Computed values

r²SCAN on HSE06 geometries predicts that the (Nb_Zr + F_i) complex in monoclinic zirconium dioxide (charge -1, spin 1/2, about C1 symmetry, nucleus: F with 3 Zr at 2.19 to 2.40 Å and 4 O at 2.29 to 2.45 Å, part of the defect, 3.31 Å from the atom with the most spin) (remark: in a test radical the isotropic part was over 25% off the all-electron value) has an isotropic ¹⁹F hyperfine coupling a of -1.86 MHz and an axial ¹⁹F hyperfine coupling b (A∥ = a + 2b) of 2.80 MHz.
hybrid DFT (HSE06) gives the (Al_Ti + F_O) complex in rutile titania (charge +1, spin 1/2, about C1 symmetry, nucleus: F with 1 Al at 1.92 Å and 2 Ti at 2.16 to 2.21 Å, part of the defect, 2.78 Å from the atom with the most spin) (remark: in a test radical the isotropic part was over 25% off the all-electron value) an isotropic ¹⁹F hyperfine coupling a of -8.04 MHz and an axial ¹⁹F hyperfine coupling b (A∥ = a + 2b) of 1.68 MHz.
hybrid DFT (HSE06) gives the (F_C + Ga_Si) complex in 4H-silicon carbide (4H polytype, charge +1, spin 1/2, on the hexagonal site of Si and the quasi-cubic site of C, about C1 symmetry, nucleus: F with 2 Si at 1.87 to 1.88 Å, part of the defect, 2.57 Å from the atom with the most spin) (remark: this charge is never the stable one; in a test radical the isotropic part was over 25% off the all-electron value) an isotropic ¹⁹F hyperfine coupling a of 1667 MHz and an axial ¹⁹F hyperfine coupling b (A∥ = a + 2b) of 59.9 MHz.
hybrid DFT (HSE06) predicts that Zr on In's site next to interstitial F in bixbyite In2O3 (Ia-3) (charge +1, spin 1/2, on the In site with 6 O at a mean 2.19 Å, about C1 symmetry, nucleus: F with 1 Zr at 2.09 Å, 1 In at 2.17 Å and 1 O at 2.23 Å, part of the defect, 2.23 Å from the atom with the most spin) (remark: a lower, rearranged state exists; in a test radical the isotropic part was over 25% off the all-electron value) has an isotropic ¹⁹F hyperfine coupling a of 147 MHz and an axial ¹⁹F hyperfine coupling b (A∥ = a + 2b) of 142 MHz.